Within r2SCAN+rVV10, monoclinic CaTm2Se4 (space group P2/m) (remark: 4f moments left out) is found to have a magnetic moment of 0.00 μ_B/atom.

Within r2SCAN meta-GGA, monoclinic Pd2AlSi (space group P21) is found to have a calculated energy band gap of 0.00 eV.